Si(100)-(2×1), with one H on each dimer atom, then modified (added HF: 3.4 per nm²), recoil ejection of H from the surface, kick along the outward normal to the H atom, which has 1 H-Si bond to the surface and lies 1.92 Å below the highest atom, 1.18 nm² cell at 0 K, one trajectory after a recoil of 3.707 eV; r2SCAN molecular dynamics; normal component of the H kinetic energy after 2.14 fs: 2.60 eV; normal component of the H kinetic energy after 4.95 fs: 1.16 eV; normal component of the H kinetic energy after 9.2 fs: 0.50 eV; normal component of the H kinetic energy after 15.29 fs: 0.24 eV; normal component of the H kinetic energy after 23.26 fs: 0.15 eV